When an O atom (bonded to 3 Ga; 2.99 Å from the defect) at interstitial H (charge +1; as a hydroxyl; nearest metals Ga at 2.4 Å, Ga at 2.5 Å, Ga at 2.8 Å, Ga at 3.3 Å and Ga at 3.3 Å) in Ga2O3 in the amorphous phase is calculated with LAK on r²SCAN geometries (remark: such values missed their lab check; a learned potential made the glass; includes a lasting rearrangement of the glass), the NQCC C_Q for ¹⁷O is 5.42 MHz.
We ran r2SCAN on an O atom (bonded to 2 In and 2 Zn; to 3 In and 1 Zn without the defect; 2.85 Å from the defect) at interstitial H (charge -1; as a hydroxyl; nearest metals In at 2.5 Å, In at 2.6 Å, Zn at 2.6 Å, Zn at 2.7 Å and In at 2.9 Å) in amorphous mixed oxide of indium, gallium and zinc in the atomic proportions 5:1:6 (remark: not checked against measurements; a learned potential made the glass; it may ionize in a larger cell; metals trap two of the electrons, and in HSE06 such forms are almost never as stable as charge +1; includes a lasting rearrangement of the glass; without the cell's charged background, about 0.2 eV higher per unit of positive charge; with the core hole its sign may differ) and found that its initial-state ΔBE(O 1s) vs. the O mean in the defect-free film is -0.12 eV and its initial-state contribution to the O 1s binding energy shift, referenced to the same atom with no defect present is 0.01 eV.
When a Si atom (bonded to 1 H at 1.48 Å and 3 Si at 2.31 to 2.35 Å; bonded to the added H; 2.0 Å into the Si from the interface) at N on Si's site with added H (charge 0; 3.5 Å into the Si from the interface) in a stack of SiO2 on (001)-oriented Si is calculated with HSE06 ΔSCF (remark: atoms' shifts narrowly missed their lab check; one small model of the interface; the frozen core made Si's shifts 12% too large in test molecules), the Si 2p binding energy minus its mean over interior atoms of the silicon without the defect is -0.10 eV.
When the reaction Ir(EtCp)(CO)* → Ir(EtCp)* + CO* on Ir(111) is calculated with optB88-vdW//rev-vdW-DF2 (remark: the same calculation in rev-vdW-DF2 missed its lab check), the intrinsic activation energy of the surface step, from the adsorbed reactant is 0.05 eV.
When a parallel bilayer of MoSe2 sliding from AbA BcB to AbA CaC stacking (at +1% biaxial strain, sites lettered from the bottom, anions in capitals) is calculated with rev-vdW-DF2 (remark: not checked against measurements; sensitive to the choice of valence shells), the shear domain-wall energy per unit length in the FK model is 0.905 eV/nm, the tensile domain wall energy (Frenkel-Kontorova model) is 1.450 eV/nm and the Frenkel–Kontorova width of a tensile-type domain wall is 5.70 nm.
We ran r²SCAN-D4//ωB97X-D3(BJ) on the gas-phase dissociation AcOMe → OAc + CH3 (parent molecule: methyl acetate) (remark: not checked against measurements) and found that its bond strength (BDE, 0 K) is 3.19 eV.
When cyclo[CH(SiH2)CHCHCHCH]* → cyclo[CH(SiH)CHCHCHCH]* + H* on Ru/Si-terminated CsCl-type RuSi(110) is calculated with rev-vdW-DF2 (remark: not checked against measurements), the surface reaction energy ΔE, each adsorbate in its own cell is 0.17 eV.
We ran transition-state theory on optB88-vdW//r²SCAN+rVV10 on (benzene)(1,3-cyclohexadiene)ruthenium adsorbed on a full inhibitor layer of acetylacetone (enol) (bound by Hacac → C5H7O2* + ½ H2; 2.5 per nm²) on clean Ru(0001) (1.57 nm² surface unit cell, gas-phase pressure of 10 Pa) (remark: not checked against measurements; with estimated vibrations) and found that its common logarithm of the fraction of sites occupied by the intact molecule at equilibrium at 250 °C, disregarding reactions is -5.0.
We ran r²SCAN+rVV10 on the band of the antisymmetric deformation of CH3 bonded to Si (18 modes per cell) on silylated amorphous SiO2 at coverages of 2.1 nm⁻² for OSi(CH3)3 and 2.1 nm⁻² for OH (1.5 nm² per periodic cell) (remark: not checked against measurements; one small patch, and a learned potential made the glass) and found that its infrared band strength per cell for out-of-plane polarisation is 12 km/mol.
We ran r²SCAN+rVV10//rev-vdW-DF2 on an adlayer of NO on Mo/N-terminated β-Mo2N(001) (1.08 nm² cell) (remark: not checked against measurements) and found that its ΔE_ads per adsorbate (mean, 0.9 nm^-2, negative = exothermic) is -3.85 eV, its ΔE_ads per adsorbate (mean, 1.9 nm^-2, negative = exothermic) is -3.84 eV, its ΔE_ads per adsorbate (mean, 2.8 nm^-2, negative = exothermic) is -3.77 eV, its ΔE_ads per adsorbate (mean, 5.6 nm^-2, negative = exothermic) is -3.38 eV, its ΔE_ads per adsorbate (mean, 10.2 nm^-2, negative = exothermic) is -2.70 eV and its ΔE_ads per adsorbate (mean, 11.1 nm^-2, negative = exothermic) is -2.60 eV.
When a SrRuO3/t-BaTiO3 (P4mm)/SrRuO3 (001) junction with RuO2-terminated electrodes at zero bias (short circuit) (17 cation planes thick, ending in BaO, cubic perovskite SrRuO3 strained to fit the film, abrupt single-domain model, with La in place of all the outermost cations at its top interface, polarized away from the top interface, reached by spontaneous reversal from the opposite polarity) is calculated with r²SCAN+rVV10 (remark: not checked against measurements), the εzz at the film center (relative to bulk at the same in-plane lattice) is -0.2 % and the mean cation–anion relative polar displacement along the plane normal in the bulk is 0.14 Å.
We ran PBEsol ΔSCF on r²SCAN+rVV10 geometries on a surface Co atom (bonded to H and 7 Si; 0.5 Å below the adsorbate-free surface's top heavy atom) beside reacted HI (split into I (on Co and Si) and H (on Co)) on clean CoSi2(111) surface with Si–Co–Si trilayer termination (surface coverage 0.91 nm⁻²) (remark: its lab check passed, but had no case like this; its calibration, in a metal, may not carry over; other products may be lower) and found that its Co 2p3/2 core-electron binding energy (CEBE) from EF on a scale anchored to one measured line is 778.55 eV.